DFT results

monoclinic BGa2InPSb3 (Cm, No. 8) by DFT-PBEsol => lowest optical phonon at the zone centre (negative if imaginary) 25.76 cm⁻¹
Na2ScInCl6 (R3) by B3PW91 => computed smallest direct gap 4.373 eV
trigonal AsIn6NP4 (P3m1, No. 156), at 0.5 gigapascals by DFT-PBEsol => lowest optical phonon at the zone centre (negative if imaginary) 30.21 cm⁻¹
CdCl2-type Cl2Mg, +3.6% [1-100]/[11-20] shear strain by rVV10 => energy relative to the unstrained cell 2.380 meV/atom, shear stress 0.949 GPa
monoclinic Ag2HgS3SeSn (Cm, No. 8), -2% uniaxial strain parallel to [010] by DFT-PBEsol => lowest optical phonon at the zone centre (negative if imaginary) 24.14 cm⁻¹
CuAgSn (R-3m) by DFT-r2SCAN => resistivity times mean free path, ρλ (along c) 22.96 10⁻¹⁶ Ω m²
tetragonal RuTi2Zn (P4/mmm, No. 123), +2% uniaxial strain parallel to [001] by M06-SX => computed band gap 0.00 eV
Cu2HgCl2Br2 (C2) by DFT-PBEsol => volume 25.2 Å³/atom
monoclinic AgPd2Sr2 (C2/m, No. 12) by r2SCAN+rVV10 => computed band gap 0.00 eV
triclinic AsAuSe4 (P-1, No. 2) by PBE0-1/3 => computed band gap 2.70 eV
orthorhombic GeHfO8Si2 (Immm, No. 71) by DD-PBE0 => computed smallest direct gap 5.291 eV
orthorhombic O5Ta2 (Pmmn, No. 59), +2% uniaxial strain parallel to [001] by DFT-PBEsol => highest zone-centre vibration of the computed cell 988.4 cm⁻¹, energy relative to the unstrained cell 5.163 meV/atom, uniaxial stress, positive in tension 5.593 GPa